{"compound": "monoclinic HfZrO4", "space_group": "P21/m", "method": "WC", "remark": "doubtful: the differences between the cells may be largely numerical noise or rounding", "hole mass (harmonic mean over directions) [m_e]": 1.229}
{"compound": "monoclinic Ti2GeO6", "space_group": "C2", "method": "DFT-PBE", "remark": "doubtful", "hole mass (harmonic mean over directions) [m_e]": 2.696}
{"compound": "monoclinic Pb4SSeTe2", "space_group": "C2/m", "method": "DFT (LDA)", "remark": "doubtful", "hole mass (harmonic mean over directions) [m_e]": 0.078}
{"compound": "rhombohedral NiSnO3", "space_group": "R3c", "method": "mBJ", "remark": "doubtful", "hole mass (harmonic mean over directions) [m_e]": 7.321}
{"compound": "orthorhombic KScZr2O6", "space_group": "Amm2", "method": "DFT-PBEsol", "hole mass (harmonic mean over directions) [m_e]": 1.784}
{"compound": "BaMgTe2O7", "space_group": "Ama2", "system": "+3% uniaxial strain along [100], other dimensions held", "method": "DFT-PBEsol", "remark": "doubtful", "hole mass (harmonic mean over directions) [m_e]": 2.034}
{"compound": "monoclinic GeSi2O6", "space_group": "C2", "system": "+2.4% uniaxial strain along [001], other dimensions held", "method": "DFT-PBEsol", "remark": "doubtful", "hole mass (harmonic mean over directions) [m_e]": 3.831}
{"compound": "monoclinic Li2CS3", "space_group": "C2/m", "method": "DFT-PBE", "remark": "doubtful", "hole mass (harmonic mean over directions) [m_e]": 1.000}